Calculated properties

PET-MAD-S 1.6 (machine-learned potential) run on elpasolite Cs2NaBiF6 [Fm-3m], on the lattice of Cs2NaYF6 finished: lowest zone-centre optic mode frequency (negative when imaginary) = 65.15 1/cm
PET-MAD-S 1.6 (machine-learned potential) run on monoclinic ordered Hf0.5Zr0.5S1.75Se0.25 [#8] finished: lowest zone-centre optic mode frequency (negative when imaginary) = 55.60 1/cm
DFT-PBE run on 3R-CuO2Y, +1% uniaxial strain along [0001] finished: lowest zone-centre optic mode frequency (negative when imaginary) = 121.2 1/cm
PET-OMat-S (machine-learned potential) run on tetragonal HfZn2Al intermetallic [#123] finished: lowest zone-centre optic mode frequency (negative when imaginary) = 117.7 1/cm
PET-OMAD-S (machine-learned potential) run on Li2IrCd [F-43m] finished: lowest zone-centre optic mode frequency (negative when imaginary) = 145.9 1/cm
PET-MAD-S 1.6 (machine-learned potential) run on TiTaNb2N4 [P3m1] finished: lowest zone-centre optic mode frequency (negative when imaginary) = 104.3 1/cm
SevenNet-l3i5 (machine-learned potential) run on tetragonal lanthanum yttrium aluminum oxide (LaYAl2O6) [#121] finished: lowest zone-centre optic mode frequency (negative when imaginary) = -129.6 1/cm
DFT-PBEsol run on tetragonal AsHLi4 [#88] finished: lowest zone-centre optic mode frequency (negative when imaginary) = 70.33 1/cm, ε∞ (isotropic average) = 7.424, polarization-averaged long-wavelength refractive index = 2.725
DFT-PBE run on antifluorite Cl6K2Sn, +0.75% biaxial strain in the (001) plane finished: lowest zone-centre optic mode frequency (negative when imaginary) = -42.02 1/cm
PET-OMAD-S (machine-learned potential) run on trigonal GaAl2 intermetallic [#164], +1.5% uniaxial strain along [0001] finished: lowest zone-centre optic mode frequency (negative when imaginary) = 75.63 1/cm
DFT-PBEsol run on hexagonal lanthanum scandium oxide (LaScO3) [#194], +2% uniaxial strain along [0001] finished: lowest zone-centre optic mode frequency (negative when imaginary) = 75.54 1/cm, ε∞ (isotropic average) = 4.482
rigid-ion Morse (force field) run on monoclinic GeO4Zr [#13] finished: lowest zone-centre optic mode frequency (negative when imaginary) = 96.89 1/cm